PBE gives a substitutional lead impurity at the lithium site in ordered Na0.5Li0.5Ba0.75Sr0.25H3 [P-4m2] (on 1 of 4 sublattice sites) a substitution energy of 4.25 eV.
PBEsol gives neutral gallium on the zinc site in ordered ZnGa1.5Al0.5O4 [R-3m] (supercell of 28 atoms) a mean radial shift ⟨Δr⟩ of the defect's first neighbours (negative if inward) of -0.040 Å and a maximum host-atom displacement Δr_max of 0.053 Å.
PBEsol predicts that ordered Hf0.5Zr0.5O2 [Cmmm] has a mean atomic volume of 12.6 Å³ per atom.
PBEsol gives the hcp cobalt(0001) surface [P6_3/mmc] (film thickness 11.9 Å) a net magnetization of 1.67 μB/atom.
PBEsol gives the (0001) surface of MoSn2 [P6222] (9.9 Å film) a surface formation energy of 1.26 J m-2.
vdW-DF predicts that the (110) surface of zinc-blende MgSe [F-43m] (6.3 Å film) has a CBM depth below vacuum of 3.18 eV.
LDA gives Al substituting for Zn (site 2 of 3) in Zn5Ga [P-6m2] (20% Al) a N(E) within ~0.4 eV of EF of 0.307 states/eV per atom.
PBEsol predicts that the (11-20) facet of manganese antimonide (MnSb) [P6_3/mmc] (film thickness 4.0 Å) has a N(E) within ~0.4 eV of EF of 0.715 states/eV per atom, an electron spin polarization in an energy window around EF of -27.52 % and a maximum local spin moment of 3.010 μ_B.
PBE+D3(BJ) gives ordered GeAs0.5P0.5 [Cm] (remark: doubtful: the gap is so narrow that the bands may be inverted) a hole conductivity effective mass (directional harmonic mean) of 0.290 m_e.
PBE predicts that the N3Ti2Zr(001) surface [Immm] (film thickness 4.6 Å) has an average nearest-neighbor distance of 2.130 Å, a geometric slab thickness excluding atomic radii of 3.130 Å and a shortest interatomic distance of 2.061 Å.
r2SCAN+D3(BJ)-ATM gives the ordered In0.5Al0.5Sb0.5As0.5(11-20) surface [P3m1] (film thickness 19.7 Å) a CBM depth below vacuum of 4.16 eV.
r2SCAN predicts that the AlGaS3(010) surface [Cc] (film thickness 9.6 Å) has a surface formation energy of 0.56 J m-2.
PBE predicts that the ordered Ta0.5Nb0.5C(100) surface [C2/m] (film thickness 15.9 Å) has a surface formation energy of 3.19 J m-2.
r2SCAN predicts that dicalcium nitride (Ca2N) [R-3m] has a unit-cell parameter a of 3.601 Å, a c-axis lattice parameter of 19.31 Å, a volumetric mass density of 2.163 g cm⁻³, an average nearest-neighbor distance of 2.426 Å and a shortest interatomic distance of 2.426 Å. In the lab, it shows a = 3.638 Å (anti-CdCl2 type).
vdW-DF-cx predicts that the InN2Y(110) surface [P4/mmm] (film thickness 7.2 Å) has an E_vac − EF of 3.70 eV.
PBEsol gives the AlAsGaN(11-20) surface [P3m1] (film thickness 7.1 Å) a CBM depth below vacuum of 4.48 eV.